Calculated properties

Compound; Symmetry; Case; Functional; Remark; Result; expt.
intermetallic AuInSn; F-43m; neutral helium at an interstitial site, simulation box of 24 atoms; r²SCAN; -; largest displacement magnitude among host-lattice atoms 0.027 angstrom; -
A15 Cr3Ge; -; nickel on the chromium site, on 1 of 24 sublattice sites; r2SCAN+rVV10; -; ΔE_sub 0.7 eV; -
intermetallic ZrAuGa (11-20) surface; P6_3mc; film 6.5 angstroms in thickness; HSE06; -; vacuum work function 4.6 eV; -
titanium gallium nitride Ti3GaN; P4/mbm; -; optPBE-vdW; doubtful: it includes the strain energy of another functional's geometry; formation energy -1.0 eV per atom; -
zirconium dioxide; P4_2/nmc; -; HSE06; -; "calculated largest energy gap near the Fermi level 5.726 eV; calculated energy gap between occupied and unoccupied states 5.726 eV"; band gap = 5.8 eV (tetragonal)
KCrSeTe (11-20) surface; R3m; film 7.9 angstroms in thickness; r²SCAN; -; largest on-site spin moment 3.304 μ_B; -
intermetallic Ba2ZnSn (010) surface; P2_1/m; film 7.2 angstroms in thickness; r²SCAN; -; "mean nearest-neighbor separation 3.163 angstrom; vertical distance between the film's topmost and bottommost nuclei 4.957 angstrom; shortest interatomic contact 2.855 angstrom"; -
tungsten aluminum oxide WAlO4; Cmmm; (100) face, film 9.5 angstroms in thickness; HSE06; -; electronic density of states near the Fermi level (within about 0.2 eV) 0.129 states/eV per atom; -
Li2NiIn; F-43m; (110) surface, 10.8 Å film; r2SCAN+rVV10; doubtful: it includes the strain energy of another functional's geometry; surface energy 1.1 J/m²; -
intermetallic SrZrPt2; P4/mmm; -; PET-MAD-S 1.6 (machine-learned potential); -; "Voigt–Reuss–Hill shear modulus 35.55 GPa; Hill Young's modulus EH 94.14 GPa; single-crystal elastic constant C11 139.6 GPa; single-crystal elastic constant C12 85.18 GPa; single-crystal elastic constant C13 49.55 GPa; single-crystal elastic constant C33 155.9 GPa"; -
intermetallic Ta8Zn; I4/mmm; -; r²SCAN; -; "a-axis length 9.638 angstrom; cell length c 3.419 angstrom; density 15.82 g/cc; mean nearest-neighbor separation 2.828 angstrom; shortest interatomic contact 2.826 angstrom"; -
intermetallic SrPd2Au4 (100) surface; I4/mmm; film 10.4 angstroms in thickness; r2SCAN+SOC; -; vacuum work function 4.7 eV; -
scandium platinum germanide ScPtGe; Pnma; palladium on the platinum site, on 1 of 8 sublattice sites; BEEF-vdW; -; electronic density of states near the Fermi level (within about 0.4 eV) 0.447 states/eV per atom; -
BaSr2CaTe4; P2/m; -; r²SCAN; -; "calculated largest energy gap near the Fermi level 2.036 eV; calculated energy gap between occupied and unoccupied states 2.036 eV"; -
thallium rhenium chloride Tl2ReCl6; Fm-3m; -; HISS; not the ground state; largest on-site spin moment 2.179 μ_B; -
Y4SiPTe2; P2/m; neutral yttrium vacancy (next to 2 P, 1 Si and 3 Te), simulation box of 32 atoms; PBEsol; -; electronic density of states near the Fermi level (within about 0.4 eV) 0.226 states/eV per atom; -
intermetallic Y2RhAl8; P4/mmm; zinc on the aluminum site (site 3 of 3), x_Zn = 6.25%; r2SCAN+D3(BJ)-ATM; -; electronic density of states near the Fermi level (within about 0.4 eV) 0.283 states/eV per atom; -
cesium thallium gallium oxide Cs3Tl2GaO6; C2/m; -; HSE06; -; calculated electronic band gap 2.4 eV; -
intermetallic LaZnAl (110) surface; C2/m; film 11.8 angstroms in thickness; HSE06; -; vacuum work function 3.1 eV; -
rubidium sodium phosphide Rb2NaP; P6_3/mmc; (10-10) face, film 18.2 angstroms in thickness; PBEsol; -; calculated electronic band gap 0.0 eV; -
intermetallic CrIr2 (001) surface; Cmcm; film 4.2 angstroms in thickness; PBEsol; -; vacuum work function 5.2 eV; -
CoPt2; I4/mmm; (110) surface, 9.6 Å film; PBEsol; -; magnetic moment per atom 0.9 Bohr magnetons per atom; -
FeIn2O4; I41/amd; Sb substituting for Fe, 1 in 4; HSE06; -; "electronic density of states near the Fermi level (within about 0.4 eV) 0.072 states/eV per atom; near-EF spin polarization -13.91 %; M_tot per cell 11.92 μ_B; largest on-site spin moment 3.492 μ_B"; -
β-MgMoO4; C2/m; Au substituting for Mg (site 2 of 2), 1 in 4; r²SCAN; -; calculated energy gap between occupied and unoccupied states 0.849 eV; -